Simulation summary

## 4H-CSi in P6₃mc, #186, substitutional Cl on the C site adjacent to a C-on-Si antisite, 4H polytype, charge 0, spin 1/2, on the hexagonal site of C and the quasi-cubic site of Si, about Cs symmetry, nucleus: Si with 4 C at 1.88 to 1.91 Å and 1 Si at 2.65 Å, 2.65 Å from the atom with the most spin, mean of 2 alike
DD-PBE0 on HSE06 geometries results
remark: the isotropic part lacks core polarization
²⁹Si isotropic hf coupling (Axx + Ayy + Azz)/3: -21.3 MHz
²⁹Si dipolar hyperfine coupling T (A∥ = a_iso + 2T): -1.30 MHz

## cubic Y2O3 in Ia-3, Ca on Y's site next to N on O's site, charge +1, spin 1/2, on the Y site with 6 O at a mean 2.28 Å, about C1 symmetry, nucleus: Ca with 5 O at 2.27 to 2.33 Å and 1 N at 2.36 Å, part of the defect, 2.36 Å from the atom with the most spin
r²SCAN on HSE06 geometries results
⁴³Ca nuclear quadrupole coupling constant: -2.32 MHz
Voronoi atomic spin population ρ: 0.014 electrons

## orthorhombic NiSi in Pnma, #62, defect pair formed by two off-centre O-on-Ni substitutionals, MnP structure type, 96-site cell, pair separation 4.72 Å (site separation 2.69 Å), no common host neighbour, each O with 3 Si neighbours
DFT (r2SCAN) results
remark: not checked against measurements; may include binding to the vacancy beside O
Eb (positive if bound): -0.073 eV

## Y/Mo co-doped orthorhombic Pbcn HfO₂ with 6.25% Y and 3.12% Mo on the cation sites, zero stress, one Hf₂₉Y₂MoO₆₄ special quasirandom structure (SQS)
r²SCAN+rVV10 results
cell volume normalized per cation site: 36.68 Å³

## α-Ga2O3 (R-3c) with Ta on 6.25% of the Ga sites (2.6×10²¹ cm⁻³), periodic array of neutral dopants, at the undoped r2SCAN lattice, no spin-orbit coupling
TASK on r²SCAN geometries results
remark: not checked against measurements; dopant states pin the Fermi level, so the carrier count is an estimate
ΔEV on doping (host-core aligned): -0.084 eV
Bloch spectral weight of the VB edge: 94 %
projection of the VBM state onto Ta: 0.3 %
minority-minus-majority spin splitting of the valence band maximum (VBM): 0.008 eV
conduction-band shift ΔEc relative to the undoped crystal, aligned at the host cores: 0.161 eV
fraction of spectral weight preserved at the conduction band edge: 95 %

## Ga vacancy point defect near the junction of GaN(0001) and Al₀.₂₅Ga₀.₇₅N lattice-coherent with it in the plane, 4.2 Å into the Al0.25Ga0.75N from interface 1, the Ga face, (0001), of GaN against Al0.25Ga0.75N
hybrid DFT (HSE06) results
remark: one site in one model; a metastable level; the defect moves or rebonds away from this site; this method missed its lab check
(+3/+2) charge transition level above the VBM of GaN: 1.06 eV

## wurtzite AlN in P6₃mc, #186, As interstitial, charge state 0, 1 unpaired electron, defect density 1e20 cm⁻³, isotropic average
PBEsol (partly with r²SCAN force constants) + T-matrix and Boltzmann transport results
remark: the same calculation in r2SCAN missed its lab check; leaves out scattering by the defect's spin or reorientation
phonon thermal conductivity degradation (T = 300 K): 72 %
Δ(1/κ) at 300 K: 8.1 m K/kW

## a-InZnO (In:Zn = 1:5), O atom (of those within 4 Å) whose 1s level changes most at an O vacancy (charge +2)
LAK ΔSCF on r²SCAN geometries results
remark: not checked against measurements; a learned potential made the glass; some sites aren't minima in HSE06; some sites include a lasting rearrangement of the glass
O 1s binding energy shift scatter (1σ, 25 sites): 0.41 eV

## the reactant complex of the gas-phase protolysis AlH(CH3)2 + CH3SH → Al(CH3S)(CH3)2 + H2, singlet
ωB97X-D3(BJ) results
ΔS with respect to the free reactants at 298 K and 1 bar: -156.7 J/(mol K)
Hirshfeld partial charge summed over the first reactant's atoms: -0.30 e

## hydroxylated monoclinic HfO₂(1̄11) surface (terminal OH 2.3 nm⁻², bridging OH 2.3 nm⁻²) after adding HCl at 0.8 nm⁻², recoil ejection of Cl from the surface, momentum imparted along the outward normal to the topmost atom, Cl, held to the surface by 1 Cl-Hf bond, 1.31 nm² surface cell at 0 K
r²SCAN molecular dynamics results
remark: not checked against measurements; it probably comes clear as an ion, and the cost of making it neutral is counted
outward kinetic energy of escaped chlorine (estimated, 6.114 eV recoil): 0.09 eV

## H interstitial near the o-Hf₀.₅Zr₀.₅O₂(100)/a-Al₂O₃ interface, on the a-Al₂O₃ side, 3.5 Å from interface 1, bonds: 1 O at charge +1, 2 Al at charge -1
hybrid DFT (HSE06) results
remark: one site in one model; a metastable level; this method missed its lab check
ε(0/-1) − E_VBM (orthorhombic Hf₀.₅Zr₀.₅O₂): 2.50 eV
(0/-1) charge transition level relative to the o-Hf₀.₅Zr₀.₅O₂ CBM, measured downward: 3.07 eV
(0/-1) charge transition level above the VBM of amorphous Al₂O₃: 2.04 eV
EC − Et (0/-1, a-Al₂O₃): 3.40 eV

## bare Si0.5Ge0.5(100), with buckled dimers (p(2×2)), surface Si atom (bonded to Si and Ge, and to O of the adsorbate; 0.7 Å below the adsorbate-free surface's top heavy atom) beside reacted N2O (split into N2 (with no bond to the surface) and O (on Si)), coverage 0.82 per nm²
PBEsol ΔSCF on r²SCAN+rVV10 geometries results
remark: one random arrangement of the alloy; other products may be lower; less sure, as electrons probably drifted into a level that the hole pulls down
BE(Si 2p3/2) relative to E_vac of the surface prior to adsorption (single-line experimental calibration): 105.28 eV
Si 2p3/2 core-level shift with respect to the substrate line: 0.98 eV

## Ge(100)-(2×1), with one Cl on each dimer atom, reacted Hf(NMe2)4 (turned into C8H24ClHfN4 (with Cl from the slab, on Ge)), coverage 0.78 per nm²
r²SCAN on r²SCAN+rVV10 geometries results
remark: other products may be lower
vacuum-level shift upon adsorption (vs. the adsorbate-free surface): -0.79 eV

## gas-phase oxidative addition CuCp + SiH4 → CuH(SiH3)Cp
CCSD(T)//ωB97X-D3(BJ) results
remark: the same calculation in ωB97M-V missed its lab check on transition metals' reaction enthalpies; a species has a lower, rearranged form; a species is a high-lying triplet, not what would really form
298 K reaction enthalpy: 184.3 kJ/mol

## decomposition of HCOOH* to COOH* + H* over Rh(111) in the presence of coadsorbed cyclopentadienyl (Cp) at 1.9 nm⁻², supercell area of 1.57 nm²
harmonic transition-state theory on optB88-vdW//rev-vdW-DF2 results
remark: the same calculation in rev-vdW-DF2 missed its lab check on clean surfaces' barriers
lg(k_rev/s⁻¹) at 300 °C, site-normalised, unit coverages: 3.2

## CoH(PF₃)₄* on CoSi₂(111) (Si-terminated) with 4.7 I per nm² pre-adsorbed, supercell area of 1.49 nm²
rev-vdW-DF2 results
remark: this method missed its lab check on clean surfaces
adsorption energy, with more negative values meaning stronger binding: -0.48 eV
change in E_ads with respect to the pristine surface (positive = less strongly bound): 0.07 eV

## O interstitial at the coincidence-site interface between Si-terminated CoSi₂(111) and N-terminated WC-type TaN(0001), one impurity atom per 0.86 nm², near-coincidence match of 7:12 surface cells, in-plane rotation 10.9°, misfit accommodated by straining TaN -2.2% and -2.2%
RPBE results
remark: not checked against measurements; an idealized interface, with no sites tried inside the TaN; a lower structure may exist; the clean interface may be only metastable
energy of the solute at its most stable segregation site minus that at an interstitial site in bulk CoSi₂: -1.58 eV

## cubic MgSe₈Zn₇ in F4̄3m, #216, substitutional P on the Zn site, ordered alloy, 24g site, CN = 4 (Se), mean bond 2.46 Å
DFT (r2SCAN) results
nearest-neighbor P-Se distance (charge state 0): 2.44 Å
off-centre displacement of the P atom at charge 0: 0.77 Å
nearest-neighbor P-Zn distance (charge state -1): 2.37 Å
off-centre displacement of the P atom at charge -1: 0.87 Å

## entrance-channel complex of the gas-phase TaH₃F₂ + H₂ → TaH₄F + HF protolysis, singlet spin state
PBE0-D3(BJ)//ωB97X-D3(BJ) results
remark: not checked against measurements
enthalpy at 298 K with respect to the infinitely separated reactants: -4.9 kJ/mol

## the gas-phase ligand exchange HfH3Cl + SiH4 → HfH4 + SiH3Cl
PW6B95-D3(BJ)//ωB97X-D3(BJ) results
remark: not checked against measurements
298 K reaction enthalpy: 139.5 kJ/mol

## HfO₄Zr in Cmmm, #65, substitutional Be on the Zr site, chemical potentials referenced to the elemental phases
hybrid DFT (HSE06) results
remark: a hybrid suits this metal reservoir poorly; not checked against measurements
defect formation enthalpy with the Fermi energy at midgap: 5.79 eV
stable charge state q at midgap EF: -2 e
defect formation energy ΔHD,q (q = +3, EF = EV): 5.36 eV
defect formation energy ΔHD,q (q = +2, EF = EV): 6.16 eV
defect formation energy ΔHD,q (q = -2, EF = EV): 11.14 eV

## clean Mo(110) surface, band of the antisymmetric C-H stretch of CH3 bonded to three Mo (the lower in wavenumber of 2 such; one mode per cell) at the reacting site before the step Me* + H* → CH4 (earlier: CH4 dissociates at a bond to H), 1.1 nm² surface cell
r²SCAN+rVV10 results
remark: such values missed their lab check in r2SCAN+rVV10
harmonic vibrational frequency: 2787 cm-1
ν_anh (Morse estimate): 2637 cm-1
harmonic frequency ω of the deuterated analog (D for H): 2054 cm-1

## interstitial Au atom in fluorinated silicate glass (SiOF) containing 7% F, q = +2, midgap Fermi level, mean over the most stable site in each supercell
DD-PBE0 on r²SCAN geometries results
remark: not checked against measurements; the glass is a bond-switching model
solution energy relative to a free gold atom: 3.35 eV

## hexagonal B₂Ti in P6/mmm, #191, interstitial Cl (Clᵢ) diffusion
DFT (r2SCAN) results
remark: not checked against measurements; the barrier for three-dimensional diffusion is at rougher settings; one hop wasn't confirmed by a DFT saddle, so a barrier may be higher
migration barrier for 3D diffusion without ZPE correction: 2.14 eV
ZPE-corrected migration barrier for 3D diffusion: 2.13 eV

## gaseous CoCp(NMe3), name: (cyclopentadienyl)(trimethylamine)cobalt
B2GP-PLYP-D3(BJ)//ωB97X-D3(BJ) results
remark: not checked against measurements; the ion is at best metastable; a dipole-bound anion wouldn't show in this basis
adiabatic electron affinity (AEA) with the anion as a loose complex of fragments: -0.63 eV

## elementary step CH₃CH₂OH* ⟶ CH₂CH₂OH* + H* on a Ru(0001) surface precovered with 2,3-dimethylbutadiene at 1.3 nm⁻², 1.59 nm² cell, dmbd: 2,3-dimethylbutadiene
r²SCAN+rVV10//rev-vdW-DF2 results
remark: not checked against measurements
ΔE_rxn (species adsorbed separately): -0.16 eV

## TiN(111) with a full NH adlayer extending the nitrogen sublattice, F atom (bonded to Ti of the surface; accepting an H bond from N; one of 2 alike) of reacted F2 (split into 2 × F (on Ti)), coverage 1.08 × 10¹⁴ cm⁻²
r²SCAN+rVV10 results
remark: an idealized termination; other products may be lower
length of the F-Ti bond to the substrate: 1.85 Å
H···A distance as acceptor A in N–H···A: 2.20 Å
height above the topmost non-hydrogen atom of the adsorbate-free surface: 2.2 Å

## an O vacancy near the interface of amorphous La2O3 on amorphous SiO2, 5.8 Å into the amorphous SiO2 from interface 2, at a site bonded to 2 Si, Fermi level at the VBM of amorphous La2O3, against O2 molecules
DFT (r2SCAN) results
remark: one site in one model; not checked against measurements
defect formation energy in charge state +1: 5.23 eV
defect formation energy in charge state 0: 5.96 eV

## theta-Al₂O₃ in C2/m, #12, vacancy on the O sublattice adjacent to substitutional Hf on the Al site, 0 charge state, total spin 1/2, 6-fold coordinated Al site (mean Al–O distance 1.93 Å) and 3-fold coordinated O site (mean O–Al distance 1.79 Å), approximate point group Cs
r²SCAN on HSE06 geometries results
spin population summed over all Al atoms: 0.29 electrons
spin population summed over all Hf atoms: 0.48 electrons
spin population summed over all O atoms: 0.24 electrons

## a-InGaO (In:Ga = 1:1), O atom (of those within 4 Å) whose 1s level changes most at an O vacancy (charge +2)
r²SCAN with a full core hole results
remark: such values missed their lab check; a learned potential made the glass; some sites aren't minima in HSE06; some sites include a lasting rearrangement of the glass
per-atom defect-induced shift of the O K-edge centroid, averaged over the 3 O sites coordinated by 3 In: -0.03 eV
shift of the intensity-weighted mean energy of the oxygen K-edge absorption from the same atom's defect-free value, averaged across the 9 sites where the absorber is bound to 3 In and 1 Ga: -0.11 eV
per-atom defect-induced shift of the O K-edge centroid, averaged over the 3 O sites coordinated by 4 In: -0.12 eV
shift of the intensity-weighted mean energy of the oxygen K-edge absorption from the same atom's defect-free value, averaged across the 9 sites where the absorber is bound to 1 In and 2 Ga: 0.06 eV

## the gas-phase ligand exchange SiHCl(CH2CH3)2 + Zn(C2H5)2 → SiH(CH2CH3)3 + Zn(C2H5)Cl
PW6B95-D3(BJ)//ωB97X-D3(BJ) results
remark: not checked against measurements
298 K reaction enthalpy: -60.0 kJ/mol

## As₂Se₃ in non-crystalline form, one N2 molecule, single-cell bottleneck, center-to-nearest-atom distance 2.44 Å in the pristine glass, closest approach 2.86 Å between N and Se, evaluated at the transition state
r²SCAN+rVV10 results
remark: a learned potential made the glass; the top is approximate, as no saddle converged
highest harmonic normal-mode frequency of the gas species with the glass network fixed: 2430 cm-1
2nd highest harmonic frequency of the guest (host atoms fixed): 200 cm-1
harmonic vibrational frequency of the guest's 3rd highest mode with the glass atoms frozen: 180 cm-1
4th highest harmonic normal-mode frequency of the gas species with the glass network fixed: 140 cm-1
5th highest harmonic normal-mode frequency of the gas species with the glass network fixed: 120 cm-1